Calculated properties

Q: What does PET-MAD-S 1.6 (machine-learned potential) give for strontium niobium oxide (SrNbO3) [Pm-3m, no. 221] (at 20 GPa) (remark: without LO-TO splitting)?
A: The highest zone-center phonon is 799 cm⁻¹.

Task: estimate the PET-OMat-S (machine-learned potential) result for Al3Sb2As [I-4m2] (remark: without LO-TO splitting).
Answer: highest zone-center phonon 343 cm⁻¹

Q: What does PET-OMAD-S+D3(BJ) (machine-learned potential) give for mercury zinc telluride (Hg2ZnTe3) [Imm2, no. 44] (+1.5% biaxial strain in the (010) plane) (remark: without LO-TO splitting)?
A: The highest zone-center phonon is 186 cm⁻¹.

Q: What does GGA-PBEsol give for BaSrTi2O6 [P4/mmm] (remark: without LO-TO splitting)?
A: The highest zone-center phonon is 753 cm⁻¹.

Q: What does PET-OMAD-S+D3(BJ) (machine-learned potential) give for Ga3As2Bi [I-4m2] (remark: without LO-TO splitting)?
A: The highest zone-center phonon is 250 cm⁻¹.

Q: What does PET-OMAD-S (machine-learned potential) give for the Li-Au-Sn compound Li2AuSn [F-43m, no. 216] (at 5 GPa) (remark: without LO-TO splitting)?
A: The highest zone-center phonon is 378 cm⁻¹.

Q: What does GGA-PBEsol give for Pb4GeSn3 [Cm, no. 8] (remark: without LO-TO splitting)?
A: The highest zone-center phonon is 174 cm⁻¹.

Q: What does AIREBO (force field) give for C [Fd-3m] (-1.5% biaxial strain in the (001) plane) (remark: without LO-TO splitting)?
A: The highest zone-center phonon is 1711 cm⁻¹.
Measurements on unstrained C (diamond, Fd-3m) find a highest zone-centre phonon of 1332 cm⁻¹ (single crystal, Raman).